DFT results

PBEsol on HSE06 geometries gives Sc on Zr's site next to Y on Zr's site in monoclinic ZrO2 (space group P21/c) (charge -1, spin 1/2, about C1 symmetry, nucleus: Sc with 7 O at 2.08 to 2.28 Å, part of the defect, 2.15 Å from the atom with the most spin) (remark: not checked against measurements; this charge is never the stable one) a ⁴⁵Sc quadrupolar coupling constant CQ of 5.78 MHz.